Simulation summary

[PBEsol] ScAgLiAl (F-43m): N(E) within ~0.2 eV of E_F = 0.122 states/eV per atom, G_H = 53.93 GPa, polycrystalline Young's modulus (Hill) = 132.8 GPa, c11 = 121.8 GPa, c12 = 62.72 GPa, c44 = 80.66 GPa
[rev-vdW-DF2] triclinic C3H6Cl6Si3 (P-1), P = 1 GPa: directional harmonic mean hole mass ⟨1/m_h*⟩⁻¹ = 2.696 m_e
[HSE06] monoclinic RbSc5Te4Se4 (Cm): calculated E_gap = 1.32 eV
[PBEsol] tetragonal Fe6PtPdNi2 (P4mm): volume per atom = 12.0 Å3/atom
[r2SCAN] monoclinic Pb5HgS6 (C2/m): volume per atom = 25.8 Å3/atom
[BLYP] rhombohedral Sc4AgNi2Zn (R-3m) (remark: doubtful: it includes the strain energy of another functional's geometry): E_f = -0.42 eV/atom
[r2SCAN] trigonal ScAlSi2 (P-3m1), with the lattice vectors of YAlSi2: c33 = 80.10 GPa, c44 = 25.94 GPa, Poisson's ratio (Voigt–Reuss–Hill average) = 0.271, longitudinal sound speed in the polycrystalline material = 6.006 km s⁻¹, polycrystalline transverse sound velocity = 3.367 km s⁻¹, Θ_D (elastic) = 413.4 K
[r²SCAN+D3(BJ)] C12H8N2O4 (P-1), at 4 GPa (remark: doubtful): directional harmonic mean hole mass ⟨1/m_h*⟩⁻¹ = 4.712 m_e
[r²SCAN+D3(BJ)] trigonal TaSn2Se4Te2 (P3m1): N(E) within ~0.2 eV of E_F = 0.432 states/eV per atom
[EAM (force field)] rhombohedral AgCu7 (R-3m): lowest optical phonon frequency at Γ (imaginary shown as negative) = 31.04 1/cm
[PBEsol] orthorhombic Ti3In5 (Pmmm): volume per atom = 19.3 Å3/atom
[HSE06] alpha-Mg2V2O7 (P21/c), -3% uniaxial strain along [010]: maximum distance from Mg to its first-shell neighbors = 2.196 Å, mean strain normal to the load axis = 0.931 %
[r2SCAN] Ba2AlSnP (P21/m): bulk modulus B = 31 GPa
[PBEsol] Mg3HgS3Se (Amm2): polycrystalline transverse sound velocity = 2.064 km s⁻¹, Θ_D (elastic) = 239.6 K
[PET-MAD-S 1.6+D3(BJ) (machine-learned potential)] tetragonal CuAl2PS2 (I-4m2): volume per atom = 18.8 Å3/atom
[optB86b-vdW] cubic TaPd7 (Fm-3m) (remark: doubtful: it includes the strain energy of another functional's geometry): E_f = -0.26 eV/atom